Simulation summary

compound; symmetry; theory; result
Rb2FeGaSe4; No. 70; r²SCAN+rVV10; "mean atoms-in-molecules (AIM) charge on Rb 0.83 e; mean atoms-in-molecules (AIM) charge on Fe 1.03 e; mean atoms-in-molecules (AIM) charge on Ga 1.05 e; mean atoms-in-molecules (AIM) charge on Se -0.93 e"
Ga2GeSe; I-42d; r²SCAN; "mean atoms-in-molecules (AIM) charge on Ga 0.61 e; mean atoms-in-molecules (AIM) charge on Ge -0.41 e; mean atoms-in-molecules (AIM) charge on Se -0.82 e"
CrHfN; No. 129; r²SCAN; "mean atoms-in-molecules (AIM) charge on Cr -0.05 e; mean atoms-in-molecules (AIM) charge on Hf 1.96 e; mean atoms-in-molecules (AIM) charge on N -1.91 e"
Ba6MgCu2; Immm; r²SCAN; "mean atoms-in-molecules (AIM) charge on Ba 0.75 e; mean atoms-in-molecules (AIM) charge on Mg -1.52 e; mean atoms-in-molecules (AIM) charge on Cu -1.34 e"